First-principles data

Within DFT (r2SCAN), a Ni dopant on a Co site in CoSrY3 in R-3m (sublattice concentration 1/7) is found to have a DOS within ~0.4 eV of E_F of 1.206 states/eV per atom.
Mn substituting for V (site 1 of 2) in V2NbMoTe8 in Pmm2 (1 in 4) was studied in DFT (r2SCAN), where its DOS within ~0.4 eV of E_F equals 0.441 states/eV per atom, its spin polarization near the Fermi level equals 23.67 %, its net spin magnetization integrated over the cell equals 7.041 μB and its largest single-site spin moment (m_max) equals 3.547 μB.
ordered Li2BaAs1.5P0.5 in Amm2 was studied in DFT (r2SCAN), where its average electron effective mass equals 0.41 m_0.
Within rev-vdW-DF2, a Na dopant on a Ca site (16-fold site) in Ca3PdZn8 in C2/m (sublattice concentration 1/9) is found to have a DOS within ~0.4 eV of E_F of 0.414 states/eV per atom.
Within HISS, AgCu2SbSe4 in I-42m is found to have a DOS within ~0.4 eV of E_F of 0.013 states/eV per atom.
An Al dopant on a Ga site in BaGa3Mn in P4/mmm (sublattice concentration 1/18) was studied in DFT (PBEsol), where its net spin magnetization integrated over the cell equals 0.000 μB and its largest single-site spin moment (m_max) equals 0.871 μB.
Mg3Pt12Sc in P4/mmm was studied in optB88-vdW, where its DOS within ~0.4 eV of E_F equals 0.767 states/eV per atom.
Within B3LYP, CdHg3Se4 in I-42m (remark: doubtful) is found to have a theoretical HOMO-LUMO energy gap ΔE_HL of 0.191 eV and a theoretical largest gap near E_F of 0.799 eV.